Calculated properties

- C14H10Cl4FeO2S7 (P-1), at 4 GPa: r2SCAN+D3(BJ) maximum spin magnetic moment on a single atom 3.829 μB